| Crystal | Symmetry | System | Theory | Remark | Result |
|---|---|---|---|---|---|
| (201)-oriented Th₂FeB₁₀ surface | Pbam | 2 B termination above B | DFT (r2SCAN) | - | mean tensile surface stress (τ11 + τ22)/2 1.7 N/m |
| La₄Al₂O₉ | P2₁/c | lanthanum self-interstitial, growth conditions giving the lowest defect formation energy | r2SCAN with HSE06 band edges | - | formation energy in the +3 charge state with the Fermi level at the valence band maximum -9.34 eV; formation energy in the +2 charge state with the Fermi level at the valence band maximum -5.18 eV; formation energy in the +1 charge state with the Fermi level at the valence band maximum -0.54 eV; formation energy in the 0 charge state with the Fermi level at the valence band maximum 4.54 eV; formation energy in the -1 charge state with the Fermi level at the valence band maximum 9.91 eV |
| CdZn3Te4 | P-43m | Te vacancy, in the growth that favours it most | r2SCAN+rVV10 with HSE06 band edges | - | ΔHf (EF = E_VBM + Eg/2) 2.07 eV |
| Cr₀.₇₅Ru₀.₂₅O₂ | P4₂/mnm | random mixed crystal | r2SCAN+U | - | mixing enthalpy ΔH_mix -0.8 meV atom⁻¹; interaction parameter Ω -0.012 eV per shared site; net spin moment ms 0.57 μB/atom; ρ_calc 5.41 g/cm³; deviation from Vegard's law, (V − V_Vegard)/V_Vegard 1.2 % |
| (110)-oriented La₅RuSn₂ surface | Pbam | half a layer of La termination above Sn | DFT (r2SCAN) | - | specific surface energy 0.96 J m⁻² |
| Na2PbI4 | Cmmm | Eu on Na's site | r2SCAN+rVV10 with HSE06 band edges | - | no. of unpaired e⁻ (charge +1) 7; no. of unpaired e⁻ (charge -1) 7; no. of unpaired e⁻ (charge -2) 8 |
| 211 MAX phase Cr₂AlC | - | dilute solid solution of molybdenum | DFT (r2SCAN) | it replaces Cr; with a chemical potential of -0.06 eV for the replaced atom | enthalpy of dissolution of the solute from its elemental form -0.03 eV |
| (111̄)-oriented AgInTeSe surface | Cc | Se termination above In and, on the other side, Ag termination above Se and Ag | r2SCAN+rVV10 | - | surface energy averaged over both terminations 0.43 J m⁻²; mean direction-averaged surface stress (tensile positive) 0.0 N/m |
| sanbornite (BaSi₂O₅) | - | oxygen-site carbon, direct coordinates 0.34 0.25 0.04, Wyckoff symbol 4c | r2SCAN with HSE06 band edges | further charges may be stable | photoluminescence linewidth at 300 K for recombination of a valence-band hole with the defect in charge state -1 0.76 eV |
| (110)-oriented Sc₄P₃S surface | Cmmm | half a layer of PS termination above 2 Sc | DFT (r2SCAN) | - | displacement of surface sulfur atoms away from the middle of the slab -0.10 angstrom; displacement of surface phosphorus atoms away from the middle of the slab -0.06 angstrom |
| (100)-oriented ZnAl₂Se₂S₂ surface | C2 | Se (out of SeS) termination above S (out of SeS) and ZnAl₂ | DFT (r2SCAN) | - | filled surface-state level above Ev 0.98 eV; mean tensile surface stress (τ11 + τ22)/2 0.0 N/m |
| Ca₄Ta₂O₉ | P2₁/c | tantalum vacancy, reduced coordinates (0.17, 0.51, 0.34), position 4e | r2SCAN with HSE06 band edges | - | (+3/+2) triple donor level above the valence band 0.72 eV; (+3/+2) triple donor level below the conduction band 4.86 eV; (0/-1) acceptor level above the valence band 1.59 eV; (0/-1) acceptor level below the conduction band 3.98 eV; (-1/-3) transition level above the valence band 2.52 eV; (-1/-3) transition level below the conduction band 3.06 eV |
| InGaZnO4 | P2/m | Si on Ga's site next to Sn on Ga's site, an ordered alloy | DFT (r2SCAN) | - | Eb for Si_Ga⁺¹ + Sn_Ga⁺¹ -> (Si_Ga–Sn_Ga)⁺² (energy cost of separating the pair) -0.31 eV |
| 3C-SiC | - | aluminum-oxygen pair (Al_Si–O_C) | DFT (r2SCAN) | - | Eb for Al_Si⁻¹ + O_C⁺² -> (Al_Si–O_C)⁺¹ (energy cost of separating the pair) 1.78 eV |
| (111)-oriented Au₂PdIn surface | P4/mmm | Au₂PdIn termination above Au₂PdIn | DFT (r2SCAN) | - | vacuum work function 4.74 eV |
| perovskite KMgF₃ | Pm3̄m | magnesium-site vanadium | r2SCAN with HSE06 band edges | - | no. of unpaired e⁻ (charge +3) 0.00; no. of unpaired e⁻ (charge +2) 1; no. of unpaired e⁻ (charge +1) 2; no. of unpaired e⁻ (charge 0) 3 |
| Ca2FeRhO6 | P-1 | - | DFT (r2SCAN) | - | site-projected magnetic moment of Rh 0.75 μB |
| β-Ga₂O₃ | C2/m | chlorine-magnesium pair (Cl_O–Mg_Ga) | hybrid DFT (HSE06) | - | Eb for Cl_O⁺¹ + Mg_Ga⁰ -> (Cl_O–Mg_Ga)⁺¹ (energy cost of separating the pair) 0.35 eV; Eb for Cl_O⁺¹ + Mg_Ga⁻¹ -> (Cl_O–Mg_Ga)⁰ (energy cost of separating the pair) 0.65 eV |
| CuIn₀.₇₅Ga₀.₂₅Se₂ | I4̄2d | random mixed crystal | DFT (r2SCAN) | - | heat of formation -0.56 eV atom⁻¹ |
| (010)-oriented LaGe surface | Cmcm | La termination above 2 Ge | DFT (r2SCAN) | - | vacuum work function 1.99 eV |
| (102̄)-oriented monoclinic K₂AgF₄ surface | - | K termination above F and F, from the bulk band edges | DFT (r2SCAN) | - | VBM depth below vacuum 5.36 eV |
| Cu2CdGeTe2Se2 | C2 | F on Te's site, in the growth that favours it most | r2SCAN+rVV10 with HSE06 band edges | further charges may be stable | formation energy in the +1 charge state with the Fermi level at the valence band maximum 1.19 eV; formation energy in the -1 charge state with the Fermi level at the valence band maximum 2.13 eV |
| GdGa₀.₇₅Sc₀.₂₅O₃ | Pnma | random mixed crystal | DFT (r2SCAN) | - | heat of formation -3.15 eV atom⁻¹ |
| orthorhombic antiperovskite Sr₃SiO | - | oxygen antisite on the silicon site | hybrid DFT (HSE06) | further charges may be stable | (+1/0) donor level above the valence band 0.33 eV; (+1/0) donor level below the conduction band 0.37 eV |